{"compound": "(10-11)-oriented Fr2BiF6 surface", "space_group": "#164", "system": "7.6 Å film", "method": "HSE06 hybrid DFT", "E_vac − E_F [eV]": 6.37}
{"compound": "RhPt", "space_group": "I41/amd", "system": "(110) surface, 8.2 Å film", "method": "DFT (PBEsol)", "E_vac − E_F [eV]": 5.09}
{"compound": "(10-10)-oriented Y2PtAs2 surface", "space_group": "#186", "system": "14.7 Å film", "method": "DFT (PBEsol)", "E_vac − E_F [eV]": 3.42}
{"compound": "(100)-oriented Pd7AlGe2 surface", "space_group": "#139", "system": "6.0 Å film", "method": "r2SCAN meta-GGA", "E_vac − E_F [eV]": 4.70}